| Compound | Space group | Functional | Cell volume per atom [Å³/atom] |
|---|---|---|---|
| Co4Pd | I4/mmm | PET-OMat-S (machine-learned potential) | 11.8 |